PW91 predicts that HfScGaAl [Imma] (remark: doubtful: it includes the strain energy of another functional's geometry) has an enthalpy of mixing ΔH_mix from the Cmmm end members Sc₂GaAl and Hf₂GaAl of 32.77 meV/atom.